According to r²SCAN, Hf2Ni3Ga5 [Cmc21] has a states at the Fermi level per eV per atom of its element (Hf 5d) of 0.59, a states at the Fermi level per eV per atom of its element (Ni 3d) of 0.31, a states at the Fermi level per eV per atom of its element (Ga 4s) of 0.026 and a states at the Fermi level per eV per atom of its element (Ga 4p) of 0.21. At the r²SCAN level, La5Ag3 [P4/mmm] shows a states at the Fermi level per eV per atom of its element (La 5d) of 1.16, a states at the Fermi level per eV per atom of its element (La 4f) of 0.12 and a states at the Fermi level per eV per atom of its element (Ag 4d) of 0.073.